Computed values

Compound; Space group; System; Method; Remark; Result; measured
Sn3PtS7Se; R3m; As substituting for Se, 1 in 4; r2SCAN; -; "total spin magnetic moment of the cell 1 μ_B; highest spin moment of any atom 0.330 μ_B"; -
FeLiP; P4/nmm; -; PBEsol; -; DOS near E_F (about ±0.2 eV) 0.517 states/eV per atom; -
AlY₂Si₂; Immm; (100) face, 10.2 Å film; r2SCAN; -; DOS near E_F (about ±0.2 eV) 0.595 states/eV per atom; -
Ir3Ge7-type Mo₃Sb₇; -; As-on-Sb substitution (As_Sb) (7-fold site), 1 in 28; LDA; doubtful; DOS near E_F (about ±0.4 eV) 0.700 states/eV per atom; -
MoNbSe₃Te; P3m1; under +0.8% of biaxial strain in the (0001) plane (on the ordered crystal's own axes); rev-vdW-DF2; doubtful; DOS near E_F (about ±0.4 eV) 0.475 states/eV per atom; -
CrSi; P63/mmc; (11-20) surface, 8.3 Å film; PBE; -; surface energy per unit area 0.71 J m-2; -
palladinite (PdO); -; neutral interstitial O (Oᵢ), 32-atom cell; r2SCAN; doubtful: the moment doesn't fit the electron count, so bands are partly filled on this k-mesh; "total spin magnetic moment of the cell 1.002 μ_B; highest spin moment of any atom 0.208 μ_B"; -
monoclinic InSe; -; two-dimensional crystal, 3 layers; LDA; -; calculated smallest direct gap 1.304 eV; bulk InSe (hexagonal layered): smallest direct gap = 1.4 eV
ThSi; P63/mmc; neutral Th vacancy, 32-atom cell; r2SCAN; -; DOS near E_F (about ±0.4 eV) 0.765 states/eV per atom; -
TiN; -; (001) face, 19.1 Å film; rev-vdW-DF2; -; workfunction 3.25 eV; TiN (Fm-3m): work function = 3.75 eV
anti-CdCl2-type Cs2O; R-3m; (11-20) surface, 8.3 Å film; SevenNet-l3i5 (machine-learned potential); -; surface energy per unit area 0.20 J m-2; -
Ni₂CoFeB₂; Fmm2; -; PBE; -; net spin moment 0.54 μB per atom; -
ordered Zr₀.₂₅Ti₀.₇₅O₂; Cm; neutral O vacancy (V_O) (site 7 of 8), 36-atom cell, from the pure elements; vdW-DF-C09; doubtful: it includes the strain energy of another functional's geometry; energy of formation 5.75 eV; -
Al; Fm-3m; (111) surface, 11.7 Å film; PBEsol; -; DOS near E_F (about ±0.2 eV) 0.477 states/eV per atom; -
Zr₃GeO₈; I4̄2m; Lu-on-Zr substitution (Lu_Zr) (4-fold site), 1 in 6; PBEsol; -; "calculated maximum bandgap in the neighbourhood of the Fermi energy 3.973 eV; calculated electronic gap between occupied and empty levels 0.000 eV"; -
GeSiCSn; P3m1; (112̄0) face, 5.6 Å film; LDA; doubtful: it includes the strain energy of another functional's geometry; surface energy per unit area 1.22 J m-2; -
rutile SnO₂; -; (100) face, 7.1 Å film; HSEsol; -; E_vac − E_CBM 6.17 eV; SnO2 (P42/mnm): electron affinity = 4.45 eV
wurtzite SiC; -; Ga-on-Si substitution (Ga_Si), under -0.75% of biaxial strain in the (0001) plane, 1 in 18; rSCAN; -; "calculated maximum bandgap in the neighbourhood of the Fermi energy 2.480 eV; calculated electronic gap between occupied and empty levels 0.000 eV"; undoped SiC (2H, P63mc): band gap = 3.3 eV (298 K, indirect, approximate)
Sr2OS; R-3m; (11-20) surface, 7.9 Å film; LDA; -; E_vac − E_CBM 1.36 eV; -
ReMoS₄; Pm; -; rev-vdW-DF2; -; volume 17.6 Å^3/atom; -
ReWO₆; P4/mmm; Ta-on-W substitution (Ta_W), 1 in 4; AM05; -; DOS near E_F (about ±0.4 eV) 0.143 states/eV per atom; -
ordered In₀.₇₅Ga₀.₂₅As; Amm2; -; MACE-MPA-0+D3(BJ) (machine-learned potential); -; Debye temperature derived from elastic moduli 221.7 K; -
rock-salt NbC; Fm3̄m; (001) face, 17.9 Å film; r2SCAN; doubtful: it includes the strain energy of another functional's geometry; surface energy per unit area 1.43 J m-2; NbC (Fm-3m): mean surface energy = 2.35 J/m²
Hf3S2Se3Te; P3m1; -; PBE+D3(BJ); doubtful; DOS near E_F (about ±0.4 eV) 0.147 states/eV per atom; -
ordered Ba₀.₅Sr₀.₅Si₂; I4̄m2; -; PBEsol; -; "unit-cell parameter a 4.497 Å; cell length c 13.92 Å; crystallographic density D_x 3.979 g cm⁻³; average nearest-neighbor distance 2.634 Å; separation of the closest pair of atoms 2.310 Å"; -
ordered Ge₀.₅SiSn₀.₅C; Cm; (010) face, 3.4 Å film; r2SCAN; -; E_vac − E_CBM 3.62 eV; -
Li2Au5; C2/m; (100) surface, 9.4 Å film; PW91; doubtful; DOS near E_F (about ±0.2 eV) 0.263 states/eV per atom; -
ordered Zr₀.₂Ti₀.₈N; R3̄m; neutral interstitial N (Nᵢ), 40-atom cell; r2SCAN; -; largest displacement magnitude among host-lattice atoms 0.651 Å; -
Ge2SiN4; Pm; neutral N vacancy (site 6 of 8), 28-atom cell, from the pure elements; PET-OMat-S (machine-learned potential); -; energy of formation 2.34 eV; -
Ti8C5; R-3m; neutral O interstitial, 26-atom cell; PBE; -; largest displacement magnitude among host-lattice atoms 0.074 Å; -
ordered Ba₀.₅Sr₀.₅TiO₃; R3m; -; PBE0; -; "calculated maximum bandgap in the neighbourhood of the Fermi energy 4.374 eV; calculated electronic gap between occupied and empty levels 4.374 eV"; Ba0.5Sr0.5TiO3 (alloy, Pm-3m): optical gap = 3.2 eV (film, spin-coated at 8000 rpm on Si(100), annealed 850 C, reflectance Tauc plot)
TiAu2; I4/mmm; (001) surface, 4.2 Å film; PBEsol; -; workfunction 4.99 eV; -